Simulation summary

When the reaction HfCp(NMe2)3 → Hf(C5H5)(NMe2)2* + NMe2* (HfCp(NMe2)3 = (cyclopentadienyl)tris(dimethylamido)hafnium) at a full inhibitor layer of C6H6 (bound by C6H6 → C6H6*; 2.5 per nm²) on clean Ru(0001) (1.57 nm² supercell) is calculated with optB88-vdW//r2SCAN+rVV10 (remark: not checked against measurements; the inhibitors move aside, over an unknown barrier), the energy change of reaction from isolated reactants to adsorbed products is 1.26 eV. When the reaction [C5H9O2]* + Mo(CO)6 → [C5H9O2]Mo(CO)5* + CO at a full inhibitor layer of pivalic acid (bound by tBuCOOH + OH* → C5H9O2* + H2O; 2.8 per nm²) on amorphous SiO2 with 4.1 OH per nm² (1.45 nm² cell, gas at 10 Pa) is calculated with transition-state theory on ωB97M-V//r2SCAN+rVV10 (remark: not checked against measurements; one patch of a glass that a learned potential made; the slab has a lower form; with estimated vibrations), the kB T² d ln k/dT for the reaction from the adsorbed state at 250 °C is 1.39 eV, the log10 of the rate constant from the adsorbed state in s⁻¹ at 250 °C is -0.7, the log10(k_−1/s⁻¹) for the reverse step at 250 °C is 8.6 and the base-10 logarithm of the reactive sticking coefficient, 250 °C is -12.5. We ran rev-vdW-DF2//r2SCAN+rVV10 on the reaction HfCl4 → HfCl3* + Cl* at a full inhibitor layer of 3-hexyne (bound by hexyne + H* → C6H11*; 2.5 per nm²) on amorphous HfO2 with 6.7 OH per nm² (1.19 nm² cell) (remark: not checked against measurements; includes a rearrangement of the surface; one patch of a glass that a learned potential made) and found that its energy change of reaction from isolated reactants to adsorbed products is -0.87 eV. We ran ωB97M-V/SMD//B3LYP-D4 on the intermediate in the aqueous cleavage of the Si-N bond of Si(CH3)3-NHSiH3 (a cluster model of SiCN) by HF (3 further explicit waters, etchant at 1 mol/L, associative path; at this point: adduct) and found that its bond order (Wiberg) of the Si–N linkage to the departing fragment is 0.26, its IAO charge on the central Si atom is 1.53 e, its IAO charge q(N) of the leaving atom is -0.96 e and its WBI of the newly formed Si–F bond is 0.42. We ran HSE on N_S in freestanding 1L MoS2 (2H phase, biaxial strain ε = −2%) and found that its thermodynamically stable charge state with the Fermi level at mid-gap is -1 e, its highest thermodynamically stable charge state is 0.00 e and its lowest thermodynamically stable charge state is -1 e. We ran r2SCAN on r2SCAN+rVV10 geometries on the reaction La-O + NH3 → La-NH2 + H-O of one molecule with one La-O bond in LaAlO3 with an amorphous structure (at one 2.37 Å bond picked for a low product, with the attacked La bonded to 6 O, and the leaving O to 4 La at angles of 96°, 115° and 138° to the bond) (remark: barely checked against measurements; a learned potential made the glass; other bonds change too; probably about 0.2 eV too low, to judge by coupled cluster on molecules; the search is unsure in glasses with a metal; the attacked bond doesn't fully break) and found that its relative TS energy ΔETS (w.r.t. the gas-phase reactant and guest-free glass) is 1.18 eV. We ran rev-vdW-DF2//r2SCAN+rVV10 on the etch reaction HfF4(s) + NH3(g) → HfF4(NH3)(g) of bulk solid HfF4 (C2/c) (remark: only r2SCAN+rVV10 has a lab check's verdict) and found that its overall energy of reaction per atom etched is 0.99 eV. We ran RPBE + harmonic transition-state theory on rescaled r2SCAN geometries and vibrations on one additional H atom incorporated in an amorphous TaN matrix (neglecting quantum-mechanical tunneling, mean for the set of cells) (remark: not checked against measurements; for H in metallic glasses such barriers are mostly above the measured ones; a learned potential made the glass; may be off by several orders of magnitude) and found that its decimal logarithm of diffusivity D in m²·s⁻¹ at T = 25 °C is -26.9, its decimal logarithm of diffusivity D in m²·s⁻¹ at T = 100 °C is -22.8 and its decimal logarithm of diffusivity D in m²·s⁻¹ at T = 400 °C is -15.4.